{"compound": "Hf1 Mg1 O6 V2", "space_group": "P1", "method": "DFT-HSE06", "highest V on-site moment magnitude within atom-centered spheres [Bohr magnetons]": 1.53}